First-principles data

Calculations on Ga5Al2N7 in Imm2, #44 (Imm2 configuration, 48% heteroatomic pairs) with SOGGA (remark: doubtful: it includes the strain energy of another functional's geometry) yield a total energy minus that of the Imm2 configuration in which 29% of pairs are unlike of -0.868 meV atom⁻¹.